Within HSE06, triclinic TiBr<sub>3</sub> [P-1] is found to have an ion-clamped dielectric constant of 4.06, an index of refraction (n) of 2.01, a birefringence of 0.239, a reflectivity below the band gap of 0.113 and an optical polarizability of 13.8 Å³ per formula unit. Ag3Sc(AsO4)2 [C2/m] was studied in HSE06, where its ion-clamped dielectric constant equals 3.71, its index of refraction (n) equals 1.93, its birefringence equals 0.044, its reflectivity below the band gap equals 0.100 and its optical polarizability equals 21.2 Å³ per formula unit.